According to PET-OMAD-S (machine-learned potential), Au1 Mg4 Pt1 Rh2 [R-3m] (-1% biaxial strain parallel to (0001)) has a volume of 15.0 Å³/atom.
At the TM level, As1 P1 Zn1 [P3m1] shows a density of states N(E) averaged over approximately EF ± 0.2 eV of 0.314 states/eV per atom and an average Fermi velocity of 9.234 10⁵ m/s.
At the GGA-PBEsol level, Ca2 Lu1 O8 Y3 [Cm] shows a calculated smallest direct gap of 3.072 eV.
According to mTASK, Mg2 Pb2 S1 Se3 [P3m1] has a hole conductivity effective mass (directional harmonic mean) of 0.678 m0.